Computed values

AlTeBr (P21/c)
functional: r2SCAN+rVV10
effective mass of holes in a direction inclined at 6° to [10−1]: 0.60 mₑ
effective mass of holes in a direction inclined at 4° to [101]: 1.7 mₑ
b-axis hole effective mass: 3.1 mₑ

CaMn2O2(PO4)2 (No. 70)
functional: r2SCAN+U
b-axis hole effective mass: 0.89 mₑ
hole effective mass along the c axis: 1.4 mₑ
a-axis hole effective mass: 2.8 mₑ

Rb2CaCd2S4 (No. 12)
functional: r2SCAN+rVV10
mh at 4° to [001]: 0.46 mₑ
hole mass 4° off the bc-plane normal: 3.7 mₑ
b-axis hole effective mass: 5.2 mₑ

Cs2PdICl3 (No. 38)
functional: r2SCAN+rVV10
a-axis hole effective mass: 1.3 mₑ
hole effective mass along the c axis: 30 mₑ
b-axis hole effective mass: 41 mₑ

Y2NiCoO6 (No. 14)
functional: r2SCAN+U
effective hole mass along a direction tilted 10° from the normal to the a–b plane: 0.68 mₑ
b-axis hole effective mass: 1.4 mₑ
hole effective mass at 10° from the a axis: 2.0 mₑ

Ba2Sc2O5 (No. 15)
functional: r²SCAN
effective mass of holes in a direction inclined at 5° to [10−1]: 1.6 mₑ
effective mass of holes in a direction inclined at 3° to [101]: 5.1 mₑ
b-axis hole effective mass: 21 mₑ

CoMnFeO4 (No. 91)
functional: r2SCAN+U
hole effective mass mh* in the (001) plane: 3.3 mₑ
hole effective mass along the c axis: 0.86 mₑ

C26H18N8O6 (No. 2)
functional: r2SCAN+rVV10
hole effective mass at 5° from the a axis: 14 mₑ